DFT results

We ran MACE-MPA-0 (machine-learned potential) on Mg$_{2}$TiGa [P4/mmm] and found that its enthalpy of formation is -0.14 eV atom⁻¹. We ran HISS+SOC on HfNi$_{4}$Cu [F$\bar{4}$3m] (in the unit cell of TaNi$_{4}$Cu) and found that its density of states within about 0.2 eV of the Fermi energy is 0.347 states/eV per atom. We ran PBEsol on BeHg$_{3}$S$_{4}$ [P$\bar{4}$3m] (remark: doubtful) and found that its ε$_{∞}$ (isotropic average) is 9.297 and its directionally averaged long-wavelength refractive index is 3.049. When Sc$_{2}$SnSi$_{3}$O$_{11}$ [P1] is calculated with SevenNet-l3i5+D3(BJ) (machine-learned potential), the average volume per atom is 14.7 Å^3/atom. When Ca₃MnC₄ [C2/m, monoclinic] is calculated with PBEsol+SOC, the density of states within about 0.2 eV of the Fermi energy is 0.424 states/eV per atom, the highest spin moment of any atom is 2.443 Bohr magnetons and the largest orbital moment magnitude on any atom is 0.023 Bohr magnetons. We ran HSE12s on Y$_{3}$Sc$_{2}$In$_{2}$N$_{7}$ [I4/mmm] and found that its computed band gap is 1.45 eV. We ran HSE06 on KAgAl$_{2}$S$_{4}$ [I$\bar{4}$2m] and found that its average volume per atom is 23.6 Å^3/atom. We ran rev-vdW-DF2 on Cd3Hg3Se2Te2S2 [Cm] (remark: doubtful: it includes the strain energy of another functional's geometry) and found that its alloy formation enthalpy from the Cm parent compounds Cd$_{3}$Hg$_{3}$Se$_{2}$Te$_{4}$ and Cd$_{3}$Hg$_{3}$Se$_{2}$S$_{4}$ is 9.991 meV per atom.